First-principles data

When a (101)-oriented surface of tetragonal TlInSe2 in I4/mcm, no. 140 (7.8 Å thick) is calculated with PBEsol, the surface formation energy is 0.47 J/m2.
When a (11-20)-oriented surface of rhombohedral GaAlO3 in R-3, no. 148 (9.8 Å thick) is calculated with PBEsol, the surface formation energy is 1.82 J/m2.
We ran PBE on a (11-20)-oriented surface of rhombohedral ordered Mg0.5Cd0.5Te in R3m, no. 160 (13.9 Å thick) and found that its surface formation energy is 0.26 J/m2.
When a (001)-oriented surface of monoclinic RuRh in C2/m, no. 12 (16.5 Å thick) is calculated with rev-vdW-DF2 (remark: doubtful: it includes the strain energy of another functional's geometry), the surface formation energy is 2.95 J/m2.
When a (11-20)-oriented surface of trigonal ordered Na0.5Li2.5P in P3m1, no. 156 (4.3 Å thick) is calculated with LDA (remark: doubtful: it includes the strain energy of another functional's geometry), the surface formation energy is 0.58 J/m2.
We ran WC on a (001)-oriented surface of cubic TbN in Fm-3m, no. 225 (4.9 Å thick) (remark: doubtful: it includes the strain energy of another functional's geometry) and found that its surface formation energy is 1.29 J/m2.
When the (010) surface of Ce2Cu3Zn in Cm (8.8 Å film) is calculated with MACE-MPA-0 (machine-learned potential), the surface formation energy is 1.10 J/m2.
We ran PET-OMAD-S (machine-learned potential) on a (010)-oriented surface of monoclinic TiMoAl6 in C2/m, no. 12 (5.7 Å thick) and found that its surface formation energy is 1.93 J/m2.
When a (001)-oriented surface of orthorhombic ZnAl2 in Immm, no. 71 (16.9 Å thick) is calculated with PBEsol, the surface formation energy is 1.07 J/m2.
We ran PBEsol on a (10-10)-oriented surface of alpha-NaS (11.0 Å thick) and found that its surface formation energy is 0.48 J/m2.
We ran PBEsol on a (010)-oriented surface of orthorhombic ordered PdSi0.5Ge0.5 in Pmc2_1, no. 26 (12.3 Å thick) and found that its surface formation energy is 1.76 J/m2.
We ran r²SCAN on a (11-20)-oriented surface of WC-type NbN (13.3 Å thick) and found that its surface formation energy is 3.19 J/m2.
We ran PET-MAD-S 1.6 (machine-learned potential) on a (11-20)-oriented surface of trigonal In2AlP2As in P3m1, no. 156 (4.2 Å thick) and found that its surface formation energy is 0.56 J/m2.
We ran LDA on a (100)-oriented surface of TiAl3-type TaPd3 (3.9 Å thick) (remark: doubtful: it includes the strain energy of another functional's geometry) and found that its surface formation energy is 2.52 J/m2.
When the (11-20) surface of alpha-GeTe in R3m (8.3 Å film) is calculated with PET-OMAD-S (machine-learned potential), the surface formation energy is 0.32 J/m2.
We ran PBE on a (11-20)-oriented surface of rhombohedral PbSnSeTe in R3m, no. 160 (6.6 Å thick) (remark: doubtful: it includes the strain energy of another functional's geometry) and found that its surface formation energy is 0.35 J/m2.
We ran PBEsol on the (10-10) surface of AuFeTe2 in P-3m1 (10.7 Å film) (remark: doubtful) and found that its surface formation energy is 0.61 J/m2.
We ran LDA on a (010)-oriented surface of monoclinic ordered In0.5Ga0.5Sb in Cm, no. 8 (11.4 Å thick) (remark: doubtful: it includes the strain energy of another functional's geometry) and found that its surface formation energy is 0.48 J/m2.
When a (111)-oriented surface of cubic CaCl2 in Fm-3m, no. 225 (11.5 Å thick) is calculated with PBEsol, the surface formation energy is 0.19 J/m2.
When the (100) surface of Ga2AlPAs2 in I-4m2 (7.9 Å film) is calculated with PBEsol, the surface formation energy is 0.77 J/m2.
We ran PBEsol on a (110)-oriented surface of tetragonal Hf2CN in P4/mmm, no. 123 (4.5 Å thick) and found that its surface formation energy is 1.97 J/m2.
We ran optB86b-vdW on the (100) surface of β-Ga2O3 in C2/m (6.0 Å film) (remark: doubtful: it includes the strain energy of another functional's geometry) and found that its surface formation energy is 0.72 J/m2.
When the (10-10) surface of MoCrC2 in P-3m1 (9.7 Å film) is calculated with r²SCAN (remark: doubtful: it includes the strain energy of another functional's geometry), the surface formation energy is 2.27 J/m2.
When a (110)-oriented surface of B2 RuAl (10.6 Å thick) is calculated with r2SCAN+D3(BJ)+SOC (remark: doubtful: it includes the strain energy of another functional's geometry), the surface formation energy is 2.89 J/m2.
We ran PET-OMat-S (machine-learned potential) on a (100)-oriented surface of tetragonal ordered Sc0.75Al0.25N in I4/mmm, no. 139 (4.4 Å thick) and found that its surface formation energy is 0.98 J/m2.
We ran RPBE+D3 on a (11-20)-oriented surface of wurtzite CdTe in P6_3mc, no. 186 (11.7 Å thick) (remark: doubtful: it includes the strain energy of another functional's geometry) and found that its surface formation energy is 0.25 J/m2.
We ran PBE on a (0001)-oriented surface of C40 NbSi2 (6.6 Å thick) (remark: doubtful: it includes the strain energy of another functional's geometry) and found that its surface formation energy is 2.29 J/m2.
When a (100)-oriented surface of matlockite-type BaFCl (11.1 Å thick) is calculated with LDA (remark: doubtful: it includes the strain energy of another functional's geometry), the surface formation energy is 0.54 J/m2.
When a (100)-oriented surface of monoclinic ZrTi5N6 in C2/m, no. 12 (19.2 Å thick) is calculated with LDA (remark: doubtful: it includes the strain energy of another functional's geometry), the surface formation energy is 2.05 J/m2.
When a (0001)-oriented surface of rhombohedral TaW3 in R-3m, no. 166 (3.7 Å thick) is calculated with PBE, the surface formation energy is 3.30 J/m2.
We ran MACE-MPA-0 (machine-learned potential) on the (110) surface of WMoGeSi3 in P4mm (9.1 Å film) and found that its surface formation energy is 1.79 J/m2.
When the (001) surface of orthorhombic LaScO3 in Pnma (5.7 Å film) is calculated with MACE-MPA-0 (machine-learned potential), the surface formation energy is 1.10 J/m2.